mBEEF run on Ge₂O₃ in R3̄ finished: mean electron effective mass = 1.32 electron masses
HSE06 run on LaSF in P-6m2, (11-20) surface, 16.4 Å film finished: mean distance to the nearest neighbour = 2.554 Å, distance between the film's outermost nuclei = 14.71 Å, shortest distance between two atoms = 2.281 Å
TPSSh run on CdGa₅Al₅O₁₆ in Cm, neutral O-site vacancy (site 1 of 12), 27-atom cell finished: calculated widest gap near the Fermi level = 2.423 eV, calculated gap between filled and empty levels = 2.423 eV
r2SCAN+rVV10 run on KNaCu2Te2 in P-3m1, Bi substituting for Te, 1 in 8 (remark: doubtful: the moment doesn't fit the electron count, so bands are partly filled on this k-mesh) finished: calculated widest gap near the Fermi level = 0.774 eV, calculated gap between filled and empty levels = 0.000 eV
BEEF-vdW run on Co2PtNi8 in C2/m, (001) surface, 16.1 Å film finished: work function = 4.52 eV
MS1 run on Mo₄Cr₅ in I4/mmm, (110) slab, 12.6 Å film finished: work function = 4.65 eV
HSE12 run on BaZnCl4 in Pbcn, (001) surface, 10.2 Å film finished: ionization potential = 9.03 eV
HSE06 run on Si₅CGe₄ in Cm, (010) slab, 5.6 Å film (remark: doubtful: it includes the strain energy of another functional's geometry) finished: surface energy = 1.26 J/m²